{"formula": "(701)-oriented CaMg4Au2 surface", "sg": "No. 136", "xc": "r²SCAN", "work function [eV]": 3.40}